Calculations on Si migration by the vacancy mechanism in VN (P-6m2) (on V's site, paired with a vacancy of V) with PBEsol on r2SCAN geometries (remark: not checked against measurements; a structure wasn't relaxed in its final electronic state; activation energies built on it missed their lab check) yield an E_m in the (001) plane of 2.78 eV, an upper bound on the migration barrier for three-dimensional diffusion of 3.25 eV and a highest saddle-point energy for solute jumps, relative to the most stable solute–vacancy pair of 0.84 eV.